With HSE06 on r2SCAN+rVV10 geometries, we obtain for a 4-layer stack of MoS2 in AbA CaC AbA BaB stacking (sites lettered from the bottom, anions in capitals) (remark: not checked against measurements) a mean electrostatic potential at layer 2's atoms minus layer 1's (from the bottom) of 56.4 mV, a mean electrostatic potential at layer 3's atoms minus layer 2's (from the bottom) of -51.1 mV and a mean electrostatic potential at layer 4's atoms minus layer 3's (from the bottom) of -7.5 mV.
Calculations on anti-Th3P4-type La₄Sb₃ (r2SCAN structure) with LAK + Boltzmann transport with a constant mean free path (remark: not checked against measurements; without dispersion, so weakly bound layers or chains may lie too far apart) yield a transverse orbital magnetoresistance Δρ/ρ (averaged over three axes, with field times mean free path at 100 T nm) of 2.3 %, a transverse orbital magnetoresistance Δρ/ρ (averaged over three axes, with field times mean free path at 1000 T nm) of 60 %, a longitudinal orbital magnetoresistance Δρ/ρ (averaged over three axes, with field times mean free path at 100 T nm) of 1.3 % and a longitudinal orbital magnetoresistance Δρ/ρ (averaged over three axes, with field times mean free path at 1000 T nm) of 11 %.
Calculations on a C atom (in C2H5S; bonded to 3 H and C) of reacted EtSH (split into C2H5S (on La) and H (on O)) on (0001)-oriented hexagonal La₂O₃ with a hydroxylated surface carrying 10.0 OH sites per nm² (coverage 0.83 per nm²) with r2SCAN ΔSCF on r2SCAN+rVV10 geometries (remark: its lab check passed, but had no case like this; one of several forms of this termination; the surface is metastable, as it has a lower form; other products may be lower; a little less sure, as it converged slowly) yield a core-level C 1s binding energy (from the vacuum level of the adsorbate-free surface, calibrated to one measured line) of 288.81 eV.
With r2SCAN, we obtain for Mg on Ru's site in hcp Ru (P63/mmc) (remark: the same calculation in PBEsol missed its lab check) a relaxation volume of 2.4 Å³, a slope of the formation energy with tensile biaxial strain in the (001) plane of -27 meV/% and a slope of the formation energy with tensile strain under uniaxial stress along [100] of -10 meV/%.
With r2SCAN on r2SCAN+rVV10 geometries, we obtain for a C atom (in C3H5O2; bonded to 2 O and C) of reacted EtCOOH (split into C3H5O2 (on Zr) and H (on O)) on hydroxylated monoclinic ZrO₂(-111) surface (4.5 bridging OH/nm²) (coverage 0.75 per nm²) (remark: other products may be lower; less sure, as electrons probably drifted into a level that the hole pulls down) a Bader charge of C (with the core hole, counting its charge) of 0.48 e and an adsorbate's gain of Bader electrons with the core hole (which overstates the charge transfer) of 0.21.
With LAK on r2SCAN geometries, we obtain for an O atom (bonded to 2 In and 1 Zn; to 2 In, 1 Ga and 1 Zn without the defect; 2.51 Å from the defect) at an O vacancy (charge +2; the missing O was bonded to 2 In and 2 Ga; nearest metals Ga at 2.2 Å, In at 2.3 Å, Ga at 2.3 Å, In at 2.7 Å and Zn at 3.0 Å) in InGaZnO₄ (amorphous) (remark: such values missed their lab check; a learned potential made the glass; includes a lasting rearrangement of the glass) a quadrupole coupling C_Q of ¹⁷O of 4.71 MHz.
Calculations on the hydrogen-vacancy pair (Hᵢ–V_N) in sinoite (Si₂N₂O) (charge +1, spin 1/2, about C1 symmetry, nucleus: O with 2 Si at 1.59 to 1.64 Å, 4.62 Å from the atom with the most spin) with HSE06 (remark: this charge is never the stable one) yield an isotropic ¹⁷O hyperfine coupling a of -16.1 MHz, an axial ¹⁷O hyperfine coupling b (A∥ = a + 2b) of -5.78 MHz, a quadrupole coupling eQVzz/h of ¹⁷O of -5.00 MHz, a field-gradient asymmetry η of 0.18, a net spin on the atom (in its Voronoi cell) of 0.032 electrons and a net s spin on the atom (in its PAW sphere) of 0.002 electrons.
Calculations on a C atom (bonded to N and 3 C) of intact adsorbed tBuNH2 on bare RuAl(110) (coverage 1.00 per nm²) with r2SCAN on r2SCAN+rVV10 geometries yield a Bader charge of C (ground state) of 0.35 e.
Calculations on gaseous TeO2Br2 (name: dibromodioxotellurium) with ωB97M-V//ωB97X-D3(BJ) yield a Br 4p share of the extra electron's orbital in the relaxed anion of 46 %, a O 2p share of the extra electron's orbital in the relaxed anion of 24 %, a Te 5s share of the extra electron's orbital in the relaxed anion of 17 %, a Te 5p share of the extra electron's orbital in the relaxed anion of 10 % and a root-mean-square radius of the extra electron's orbital in the relaxed anion of 2.4 Å.
With PBEsol, we obtain for vacancy-compensated Gd-doped Pca2₁ Hf₀.₅Zr₀.₅O₂, Gd on 6.25% of cation sites and vacancies on 1.56% of O sites ((111) film at +1% biaxial strain, one quasi-random Hf15Zr15Gd2O63 cell) (remark: not checked against measurements) a mean static permittivity (at fixed strain) of 25.8, a static permittivity normal to the film (at fixed strain) of 24.8, a mean optical permittivity of 5.25, a static permittivity along the long axis a (at fixed strain) of 22.0, a static permittivity along b (at fixed strain) of 27.6 and a static permittivity along the polar axis c (at fixed strain) of 27.7.
Calculations on atomic F_ads on the (111) face of Cu (Fm-3m, No. 225) (unreconstructed, with the B step (close-packed, with a triangular microfacet), on the vicinal (332) surface with terraces 11.7 Å wide, one F per 7.6 Å of step, with F in the terrace's middle, in an hcp hollow, bonded to 3 Cu of the terrace) with PBEsol (remark: not checked against measurements) yield an energy relative to its best terrace site of 0.03 eV.
With ωB97X-D3(BJ), we obtain for gaseous Ru(C2H5)(CH3O)(CO)2 a dipole moment of 1.44 D.